## amorphous SiO2 surface carrying 4.1 × 10¹⁴ OH/cm², band of the antisymmetric C-H stretch of CH3 bonded to Si (4 modes per cell) at the reacting site after the step O-H* + O-SiMe2(NMe2)* → (O)2SiMe2* + HNMe2 (earlier: SiMe2(NMe2)2 binds at O-H and loses NMe2 as HNMe2), computational cell 1.5 nm² in area
r2SCAN+rVV10 results
remark: one small patch, and a learned potential made the glass; the product may have lower forms
bond length averaged over the stretching bonds: 1.093 Å
Cartesian harmonic force constant k coupling the two atoms along their bond: 30.4 eV/Å²

## clean Si(001)-(2×1) surface, band of the symmetric Si-H stretch of SiH2 bonded to two Si (one mode per cell) at the reacting site after the step SiH2(g) → SiH2* (at the two atoms of one dimer (bare Si and bare Si)), computational cell 2.4 nm² in area
rev-vdW-DF2 results
remark: the product may have lower forms
bond length averaged over the stretching bonds: 1.495 Å